Computed values

hybrid DFT (HSE06) run on orthorhombic hafnium oxide (HfO₂) (Pca2₁), W_Hf, charge -2, spin 1, about C1 symmetry, nucleus: Hf with 7 O at 2.08 to 2.27 Å, 3.78 Å from the atom with the most spin (remark: this charge is never the stable one; the electron may be partly the host's own) finished: net spin within the atom's Voronoi cell = 0.006 electrons, d contribution to the site's PAW-sphere spin magnetisation = 0.006 electrons
PBEsol on HSE06 geometries run on 4H-CSi, (B_C–Ge_Si) defect complex, 4H polytype, charge 0, spin 1/2, on the hexagonal site of Si and the quasi-cubic site of C, about C1 symmetry, nucleus: Si with 3 C at 1.89 to 1.90 Å and 1 B at 1.91 Å, 1.91 Å from the atom with the most spin, mean of 2 alike finished: net spin within the atom's Voronoi cell = 0.005 electrons